Computed values

LiPSeS2 in C2/m, #12; DFT-r2SCAN; computed E_g 1.69 eV